Calculated properties

Q: What does r2SCAN+U+rVV10 give for Bi2CuCoO6 [Cm]?
A: The magnetic moment is 0.20 μB/atom.

Q: What does r2SCAN+U give for Fe2W2O9 [Cmc21]?
A: The magnetic moment is 0.00 μB/atom.

Task: estimate the r²SCAN result for YFeAl2 [Cmcm].
Answer: magnetic moment 0.53 μB/atom

Q: What does r²SCAN give for Rb3Cd4P2F5 [I4/mmm]?
A: The magnetic moment is 0.00 μB/atom.

Q: What does r2SCAN+rVV10 give for HfNiAs2 [Pbam]?
A: The magnetic moment is 0.00 μB/atom.

Q: What does r2SCAN+rVV10 give for MnWSiS6 [P-1] (remark: the magnetic order is undecided)?
A: The magnetic moment is 0.00 μB/atom.

Q: What does r2SCAN+rVV10 give for Ti2GeO6 [P42/mnm]?
A: The magnetic moment is 0.00 μB/atom.

Task: estimate the r2SCAN+U result for Tm2CuO4 [I4/mmm] (remark: 4f moments left out).
Answer: magnetic moment 0.00 μB/atom